Calculated properties

[PBE0-D3(BJ)] the gas-phase reaction AlH2F → AlH + HF (remark: not checked against measurements): enthalpy of reaction at 298 K = 294.6 kJ/mol, ΔS of reaction at T = 298 K and p = 1 bar = 120 J/(mol K)
[PW6B95-D3(BJ)//ωB97X-D3(BJ)] the gas-phase silylation NiCp2 + SiH4 → Ni(SiH3)Cp + CpH (remark: not checked against measurements): ΔH_rxn at 298 K = 151.3 kJ/mol
[PBE0-D3(BJ)] gas-phase reaction cyclo[CH2CH2CH2CH2CH2CH2CHCH] → cyclo[CH2CH2CH2CH2CH2CHCHCH] + H (remark: not checked against measurements): enthalpy of reaction at 298 K = 329.1 kJ/mol, molar reaction entropy at 298 K, 1 bar = 116 J/(mol K)
[r²SCAN-D4//PBE0-D3(BJ)] gas-phase reaction Ti(NHMe)4 → TiH(NHMe)3 + HN=CH2 (remark: not checked against measurements): enthalpy of reaction at 298 K = 211.3 kJ/mol
[ωB97M-V//ωB97X-D3(BJ)] gas-phase reaction SiH2Cl2 + HCl → SiHCl3 + H2: ΔH_rxn at 298 K = -82.5 kJ/mol, Gibbs free energy of the products relative to the reactants at 100 °C and 1 bar = -71.8 kJ/mol, Gibbs free energy of the products relative to the reactants at 200 °C and 1 bar = -69.2 kJ/mol, Gibbs free energy of the products relative to the reactants at 300 °C and 1 bar = -66.9 kJ/mol, Gibbs free energy of the products relative to the reactants at 400 °C and 1 bar = -64.8 kJ/mol
[CCSD(T)//ωB97X-D3(BJ)] the gas-phase protolysis ZrCl4 + HCOOH → Zr(HCOO)Cl3 + HCl (remark: the same calculation in ωB97M-V missed its lab check on transition metals' reaction enthalpies): ΔH_rxn at 298 K = -6.7 kJ/mol
[CCSD(T)//PBE0-D3(BJ)] gas-phase reaction Nb(OEt)5 + NH3 → Nb(NH2)(OEt)4 + EtOH (remark: not checked against measurements): enthalpy of reaction at 298 K = 51.5 kJ/mol
[ωB97M-V//ωB97X-D3(BJ)] gas-phase reaction Si(OCH3)3(CH2CH2CH3) + cyclo[NHSiH2NHSiH2] → Si(OCH3)2(CH2CH2CH3)(cyclo[NSiH2NHSiH2]) + CH3OH, second reactant: a molecular model of a silazane ring of two Si; surface modeled: silicon nitride (remark: not checked against measurements; a structure keeps a stray imaginary mode): ΔH_rxn at 298 K = 14.8 kJ/mol, Gibbs free energy of the products relative to the reactants at 100 °C and 1 bar = 18.4 kJ/mol, Gibbs free energy of the products relative to the reactants at 200 °C and 1 bar = 19.8 kJ/mol, Gibbs free energy of the products relative to the reactants at 300 °C and 1 bar = 21.3 kJ/mol, Gibbs free energy of the products relative to the reactants at 400 °C and 1 bar = 22.9 kJ/mol
[r²SCAN+rVV10//PBE0-D3(BJ)] gas-phase reaction SiCl3OC(CH3)(CHC(CH3)(O)) → SiCl3OC(CH3)(CHC(CH2)(O)) + H (remark: not checked against measurements): enthalpy of reaction at 298 K = 363.3 kJ/mol
[ωB97M(2)//PBE0-D3(BJ)] gas-phase reaction Al(OEt)3 + NH3 → Al(NH2)(OEt)2 + EtOH (remark: not checked against measurements): enthalpy of reaction at 298 K = 44.2 kJ/mol
[PBE0-D3(BJ)] gas-phase reaction Ca(Me-amd)2 + H2O → Ca(OH)(Me-amd) + HMe-amd, Me-amd: N,N'-dimethylacetamidinato (remark: not checked against measurements): enthalpy of reaction at 298 K = 38.5 kJ/mol, ΔS of reaction at T = 298 K and p = 1 bar = 41 J/(mol K)
[PW6B95-D3(BJ)//ωB97X-D3(BJ)] gas-phase oxidative addition IrCp(CO) + HCl → IrHCpCl(CO) (remark: the same calculation in ωB97M-V missed its lab check on transition metals' reaction enthalpies; strong spin-orbit coupling is left out): ΔH_rxn at 298 K = -228.5 kJ/mol
[CCSD(T)//ωB97X-D3(BJ)] gas-phase oxidative addition of H2 to Ru(CH2CHCHCH2)(CO)2 to form RuH2(CH2CHCHCH2)(CO)2 (remark: the same calculation in ωB97M-V missed its lab check on transition metals' reaction enthalpies; a species has a lower, rearranged form): ΔH_rxn at 298 K = -33.4 kJ/mol
[r²SCAN+rVV10//PBE0-D3(BJ)] gas-phase reaction AlH2(CH2CHCH2) → AlH2 + CH2CHCH2 (remark: not checked against measurements): enthalpy of reaction at 298 K = 276.4 kJ/mol
[ωB97M-V//PBE0-D3(BJ)] gas-phase reaction Cu(hfac)2 → Cu(CF3C(O)CHCO)(hfac) + CF3, hfac: hexafluoroacetylacetonate (remark: not checked against measurements): enthalpy of reaction at 298 K = 305.7 kJ/mol
[ωB97M(2)//PBE0-D3(BJ)] the gas-phase reaction Al(N(CH3)2)2(Me-amd) → Al(N(CH3)2)2 + Me-amd, Me-amd: N,N'-dimethylacetamidinate (remark: not checked against measurements): enthalpy of reaction at 298 K = 490.9 kJ/mol
[ωB97M(2)//PBE0-D3(BJ)] gas-phase reaction cyclo[C(CH2CH3)CH2CH2CH2CH] → cyclo[C(CH2CH3)CHCH2CHCH] + H2 (remark: not checked against measurements): enthalpy of reaction at 298 K = 106.3 kJ/mol
[CCSD(T)//PBE0-D3(BJ)] gas-phase reaction Al(C2H5)2I → Al(C2H5)2 + I (remark: not checked against measurements): enthalpy of reaction at 298 K = 366.5 kJ/mol
[CCSD(T)//PBE0-D3(BJ)] gas-phase reaction SnMe3(NiPr2) → SnMe3(NHiPr) + propene (remark: not checked against measurements): enthalpy of reaction at 298 K = 61.2 kJ/mol
[ωB97M-V//ωB97X-D3(BJ)] gas-phase insertion pathway from HfCl4 + SiH2 to Hf(SiH2Cl)Cl3 (remark: this method missed its lab check on transition metals' reaction enthalpies; the bond is only partly broken in the product): ΔH_rxn at 298 K = -120.3 kJ/mol, Gibbs free energy of the products relative to the reactants at 100 °C and 1 bar = -67.1 kJ/mol, Gibbs free energy of the products relative to the reactants at 200 °C and 1 bar = -52.4 kJ/mol, Gibbs free energy of the products relative to the reactants at 300 °C and 1 bar = -37.8 kJ/mol, Gibbs free energy of the products relative to the reactants at 400 °C and 1 bar = -23.3 kJ/mol
[r²SCAN-D4//ωB97X-D3(BJ)] gas-phase protolysis Ru(EtCp)2 + CH3OH → Ru(CH3O)(EtCp) + EtCpH, EtCpH: 1-ethylcyclopentadiene (remark: the same calculation in ωB97M-V missed its lab check on transition metals' reaction enthalpies): ΔH_rxn at 298 K = 234.5 kJ/mol
[CCSD(T)//PBE0-D3(BJ)] gas-phase reaction cyclo[CH(CH(CH3)2)CH2CH2CH(CH3)CH2CH2] → cyclo[CH(CH3)CH2CH2CHCH2CH2] + CH3CHCH3 (remark: not checked against measurements): enthalpy of reaction at 298 K = 351.1 kJ/mol
[CCSD(T)//PBE0-D3(BJ)] gas-phase reaction ZrCl4 → ZrCl3 + Cl (remark: not checked against measurements): enthalpy of reaction at 298 K = 469.7 kJ/mol
[r²SCAN-D4//PBE0-D3(BJ)] the gas-phase reaction Rh(acac)3 + NH3 → Rh(NH2)(acac)2 + Hacac, acac: acetylacetonato (remark: not checked against measurements): enthalpy of reaction at 298 K = 152.4 kJ/mol
[ωB97M-V//PBE0-D3(BJ)] gas-phase reaction ScH3 + H2O → ScH2(OH) + H2 (remark: not checked against measurements): enthalpy of reaction at 298 K = -188.7 kJ/mol, reaction Gibbs free energy at 298 K and 1 bar = -187 kJ/mol, reaction Gibbs free energy at 500 K and 1 bar = -186 kJ/mol, reaction Gibbs free energy at 700 K and 1 bar = -186 kJ/mol
[RPBE//PBE0-D3(BJ)] the gas-phase reaction Co(iPr-amd)2 → CoH(iPr-amd) + CH3CH(CH3)NC(CH3)NC(CH3)CH3, iPr-amd: N,N'-diisopropylacetamidinate (remark: not checked against measurements): enthalpy of reaction at 298 K = 170.0 kJ/mol
[ωB97M(2)//PBE0-D3(BJ)] gas-phase reaction Ir(EtCp)(chd) → Ir(chd) + EtCp, chd: 1,3-cyclohexadiene (remark: not checked against measurements): enthalpy of reaction at 298 K = 560.0 kJ/mol
[r²SCAN-D4//PBE0-D3(BJ)] gas-phase reaction Ti(NEtMe)4 + H2 → TiH(NEtMe)3 + HNEtMe (remark: not checked against measurements): enthalpy of reaction at 298 K = 92.5 kJ/mol
[RPBE//PBE0-D3(BJ)] gas-phase reaction AlH2(MeCp) → AlH + MeCpH, MeCpH: 1-methylcyclopentadiene (remark: not checked against measurements): enthalpy of reaction at 298 K = 171.4 kJ/mol
[ωB97M-V//PBE0-D3(BJ)] gas-phase reaction BMe2(NiPr2) → BHMe2 + iPrN=CMe2 (remark: not checked against measurements): enthalpy of reaction at 298 K = 189.1 kJ/mol, reaction Gibbs free energy at 298 K and 1 bar = 126 kJ/mol, reaction Gibbs free energy at 500 K and 1 bar = 84 kJ/mol, reaction Gibbs free energy at 700 K and 1 bar = 42 kJ/mol
[PBE0-D3(BJ)//ωB97X-D3(BJ)] gas-phase insertion pathway from AlH(CH3)2 + SiCl2 to AlH(SiCl2CH3)(CH3): ΔH_rxn at 298 K = -168.9 kJ/mol
[ωB97M(2)//PBE0-D3(BJ)] gas-phase reaction CH2NCCH → CHCNCH + H: enthalpy of reaction at 298 K = 417.7 kJ/mol